Calculated properties

| formula | symmetry | system | method | remark | result |
|---|---|---|---|---|---|
| face-centered cubic titanium | - | (110) surface, 4.3 Å thick film | GGA-PBEsol | - | mean distance to the nearest neighbour 2.708 Å; distance between the film's outermost nuclei 2.653 Å; shortest distance between two atoms 2.653 Å |
| hcp ruthenium | P63/mmc, No. 194 | neutral single vacancy, 36-atom supercell, elemental reference states | GGA-PBEsol | - | defect formation energy 3.0 eV |
| InAl2PAs2 | Cm | - | GGA-PBEsol | - | energy of formation -0.4 eV per atom |
| NiO | Fm-3m | (110) surface, 8.6 Å film | LDA (VWN) | doubtful | density of states within about 0.2 eV of the Fermi level 0.775 states/eV per atom |
| Ge7Si | P3m1, No. 156 | neutral Ge-site vacancy (site 4 of 7), supercell of 32 atoms, under silicon-rich conditions | LDA | doubtful: it includes the strain energy of another functional's geometry | defect formation energy 2.7 eV |
| GaIn2Sb3 | P3m1, No. 156 | neutral Sb-site vacancy (next to 1 Ga and 3 In), 24-atom simulation cell | vdW-DF-C09 | - | density of states within about 0.4 eV of the Fermi level 0.147 states/eV per atom |
| Li2HCl | R-3m, No. 166 | (11-20) surface, 8.3 Å thick film | HSE06@PBE | - | computed band gap 4.6 eV |
| MoTiS2Se2 | P3m1, No. 156 | neutral Se-site vacancy (next to 3 Mo), 24-atom simulation cell | LDA | - | density of states within about 0.4 eV of the Fermi level 0.448 states/eV per atom |
| sodium niobate (NaNbO3) | R3c, No. 161 | (11-20) surface, 8.2 Å thick film | GGA-PBEsol | - | electron affinity 4.3 eV |
| Sn2SSe3 | Pm, No. 6 | - | HSE06@PBE | - | computed smallest direct gap 1.341 eV |
| MnP2GeSe6 | - | neutral Ge-on-P antisite in a sheet, 30-atom cell, from the pure elements | SevenNet-0 (machine-learned potential) | - | defect formation energy -0.5 eV |
| KNa2AuO | P4/mmm | - | GGA-PBEsol | - | volume 22 Å³ per atom |